When a Ga atom (bonded to 5 O; 3.93 Å from the defect) at an O vacancy holding one H (charge +1; as H on metal; the missing O was bonded to 1 In, 1 Ga and 1 Zn; nearest metals In at 2.1 Å, Zn at 2.4 Å, Ga at 3.3 Å, In at 3.5 Å and Zn at 3.7 Å) in amorphous InGaZnO4 of low density (5.24 g/cm³) is calculated with LAK on r2SCAN geometries (remark: such values missed their lab check; a learned potential made the glass; includes a lasting rearrangement of the glass), the ⁷¹Ga NMR quadrupolar coupling parameter C_Q is 17.6 MHz.
When interstitial C (C$_\text{i}$) in AlN (charge +1, spin 1/2, about Cs symmetry, nucleus: N with 4 Al at 1.86 to 1.91 Å, 3.73 Å from the atom with the most spin, mean of 2 alike) is calculated with PBEsol on HSE06 geometries, the ¹⁴N isotropic hyperfine coupling constant is 3.90 MHz, the ¹⁴N dipolar HFCC A$_{dip}$ (A∥ = A$_{iso}$ + 2A_dip) is 0.96 MHz and the net spin within the atom's Voronoi cell is 0.017 electrons.
We ran PBE0-D3(BJ)//ωB97X-D3(BJ) on the electron-induced dipolar dissociation of gaseous CHFBr$_2$ into F⁻ and CHBr$_2$⁺ (remark: not checked against measurements) and found that its thermochemical threshold E$_{th}$(0 K) is 9.37 eV.
When a Ru atom (in C5H5Ru; bonded to 5 C, and to 3 Ir of the surface) of the adsorbed product of the step RuCp2 → Ru(C5H5)* + C5H5* on pristine Ir(111) (adsorbed at a surface density of 0.98 × 10¹⁴ per cm²) is calculated with r2SCAN ΔSCF on r2SCAN+rVV10 geometries (remark: not checked against measurements; the product may have lower forms; less sure for a transition metal in a compound), the core-level Ru 3d5/2 binding-energy shift (relative to Ru bonded to 10 C in gaseous RuCp2, after adding the adsorbate-free surface's work function) is -0.49 eV, the initial-state part of the Ru 3d5/2 shift (relative to Ru bonded to 10 C in gaseous RuCp2, after adding the adsorbate-free surface's work function) is 2.79 eV and the final-state (screening) part of the Ru 3d5/2 shift (relative to Ru bonded to 10 C in gaseous RuCp2, after adding the adsorbate-free surface's work function) is -3.28 eV.
When an O atom (neighbours Ga at 1.80 Å (which has 4 O), Ga at 2.08 Å (5 O), In at 2.14 Å (4 O); 3.62 Å from the defect) at an O vacancy holding one H (charge 0; as H on metal; the missing O was bonded to 2 In and 1 Ga; nearest metals Ga at 1.8 Å, In at 2.3 Å, In at 2.6 Å, In at 3.7 Å and In at 3.7 Å) in a-In-Ga-O (cation ratio In:Ga = 1:1) is calculated with r²SCAN (remark: not checked against measurements; a learned potential made the glass; it may ionize in a larger cell; this form is never the stable one in HSE06), the ¹⁷O isotropic hfcc is -94.0 MHz, the ¹⁷O hyperfine tensor eigenvalue closest to zero is -80.0 MHz, the ¹⁷O hyperfine coupling A$_{yy}$ (intermediate-magnitude principal value) is -81.0 MHz and the largest-magnitude principal value of the ¹⁷O hyperfine tensor is -121 MHz.
When Si on Ni's site in Ni2Si in Pnma (site of multiplicity 4 and symmetry .m., lowest such form found) is calculated with r²SCAN, the relaxation volume in a 144-site supercell is 2.9 Å^3 and the Bader charge on the Si antisite is 0.33 e.
When a pair made of a C self-interstitial and interstitial N (C$_\text{i}$–N$_\text{i}$) in 4H-SiC (4H polytype, charge -1, C1 symmetry, local vibrational mode: the 2nd highest of 7, shared by the defect's N and C) is calculated with r²SCAN, the harmonic ¹⁴N → ¹⁵N isotope shift for the defect N atom is -14.1 cm⁻¹ and the harmonic vibrational frequency shift on substituting ¹³C for the defect's ¹²C is -23.2 cm⁻¹.
When the reaction AlH2(Me-amd)* → AlH(Me-amd)* + H* on Al/Sc-terminated Al3Sc(111) (Me-amd: N,N'-dimethylacetamidinate) is calculated with r2SCAN+rVV10//rev-vdW-DF2 (remark: the same calculation in rev-vdW-DF2 missed its lab check; no saddle, as the path falls straight to the products; the top lies below the separated reactants or products), the peak energy of the proposed reaction pathway with respect to the adsorbed reactant is -0.14 eV and the maximum energy along the proposed reaction path, relative to the gas-phase reactant is -1.71 eV.